First-principles data

r²SCAN predicts that ScRuRhSb [F-43m] has a calculated band gap of 0.00 eV. HSE06 predicts that ScHfSe3 [C2/m] has a calculated band gap of 0.00 eV. HSE06 gives orthorhombic Bi1 Cu4 Fe1 Pb1 S6 [Pmc21, no. 26] a calculated band gap of 1.40 eV. r²SCAN gives Sr2Pt5Zn5 [Pmmm] a calculated band gap of 0.00 eV.